Calculated properties

With r2SCAN+rVV10, we obtain for isolated Sb atom on a suspended pristine 1T-PtSe2 monolayer (adsorption minimum, atom coming from beneath the sheet) (remark: this method missed its lab check) a distance from the sheet's mid-plane of 2.44 Å.

With r2SCAN+rVV10, we obtain for one In atom on free-standing graphene with a 21.8° tilt boundary of pentagons and heptagons (at the transition state for passing through) a distance from the sheet's mid-plane of 0.08 Å, a Bader charge of In of 1.37 e, a Hirshfeld moment of In of 0.02 μB, a net spin moment of 1 μB, a shortest In-C distance of 1.99 Å and a deformation energy of the sheet of 11.98 eV.

With r2SCAN+rVV10, we obtain for one Mn atom on free-standing pristine monolayer 1H-MoTe2 (at its deepest site) a distance from the sheet's mid-plane of 0.00 Å, a Bader charge of Mn of 0.43 e, a Hirshfeld moment of Mn of 2.63 μB, a net spin moment of 3 μB, a shortest Mn-Mo distance of 2.40 Å and a shortest Mn-Te distance of 2.70 Å.

Calculations on single Sb atom on free-standing monolayer 1H-MoSe2 with a single Mo vacancy (at the relaxed adatom position) with r2SCAN+rVV10 (remark: this method missed its lab check) yield a distance from the sheet's mid-plane of 2.73 Å.

Calculations on Ru single atom on free-standing graphene with a V_C defect whose 3 nearest-neighbour atoms are substituted by N (at the relaxed adatom position) with r2SCAN+rVV10 (remark: this method missed its lab check) yield a distance from the sheet's mid-plane of 1.27 Å.

Calculations on one Ru atom on free-standing monolayer 1H-MoTe2 with one Mo vacancy (where it lands) with r2SCAN+rVV10 (remark: this method missed its lab check) yield a distance from the sheet's mid-plane of 0.00 Å.

Calculations on one Sc atom on a free-standing 1H-WS2 monolayer with a top-bottom S vacancy pair at the closest possible separation (at the relaxed adatom position) with r2SCAN+rVV10 (remark: this method missed its lab check) yield a distance from the sheet's mid-plane of 2.16 Å.

With r2SCAN+rVV10, we obtain for one Ni atom on a free-standing octahedral (1T) ZrS2 monolayer missing one S atom from the upper face and a nearest S atom from the lower face (at the highest point of the minimum-energy path through the sheet) a distance from the sheet's mid-plane of 0.49 Å, a Bader charge of Ni of -0.64 e, a shortest Ni-Zr distance of 2.43 Å and a deformation energy of the sheet of 0.18 eV.

With r2SCAN+rVV10, we obtain for one Na atom on free-standing pristine monolayer h-BN (where it lands) (remark: this method missed its lab check) a distance from the sheet's mid-plane of 3.68 Å.

With rev-vdW-DF2, we obtain for one Ir atom on a free-standing 1H-NbS2 monolayer with a top-bottom S vacancy pair at the closest possible separation (at the relaxed adatom position) (remark: the same calculation in r2SCAN+rVV10 missed its lab check) a distance from the sheet's mid-plane of 1.20 Å.

With r2SCAN+rVV10, we obtain for one Zn atom on free-standing graphene with a four-atom hole (one C and its three neighbours) whose 6 rim atoms each carry one H (where it lands) (remark: this method missed its lab check) a distance from the sheet's mid-plane of 3.20 Å.

With rev-vdW-DF2, we obtain for one Sc atom on defect-free freestanding single-layer 1H-TaS2 (at the relaxed adatom position) (remark: the same calculation in r2SCAN+rVV10 missed its lab check) a distance from the sheet's mid-plane of 2.63 Å.

With r2SCAN+rVV10, we obtain for one Sr atom on free-standing monolayer h-BN with a six-atom hole (one ring) whose 6 rim atoms each carry one H (at the transition state for passing through) a distance from the sheet's mid-plane of 0.54 Å, a Bader charge of Sr of 1.35 e, a Hirshfeld moment of Sr of 0.02 μB, a net spin moment of 0 μB, a shortest Sr-H distance of 2.28 Å and a shortest Sr-N distance of 2.63 Å.

Calculations on Ta adatom on free-standing single-layer 1H-MoS2 containing three empty S columns about one ring (at the global energy minimum) with r2SCAN+rVV10 yield a distance from the sheet's mid-plane of 0.46 Å, a Bader charge of Ta of 1.07 e, a Hirshfeld moment of Ta of 0.09 μB, a net spin moment of 1 μB, a shortest Ta-S distance of 2.39 Å and a shortest Ta-Mo distance of 2.54 Å.

With rev-vdW-DF2, we obtain for single Pt atom on free-standing monolayer 1H-TaS2 with a single Ta vacancy (at the relaxed adatom position) (remark: the same calculation in r2SCAN+rVV10 missed its lab check) a distance from the sheet's mid-plane of 0.24 Å.

With r2SCAN+rVV10, we obtain for a single Y adatom on free-standing monolayer h-BN containing a B monovacancy with its 3 edge atoms substituted by O (at the highest point of the minimum-energy path through the sheet) a distance from the sheet's mid-plane of 0.61 Å, a Bader charge of Y of 1.55 e, a Hirshfeld moment of Y of 0.78 μB, a net spin moment of 1 μB, a shortest Y-N distance of 2.21 Å and a shortest Y-O distance of 2.24 Å.